DFT results

We ran r2SCAN+U on rhombohedral ScMoO3 in R32 and found that its net moment is 0.00 μB/atom.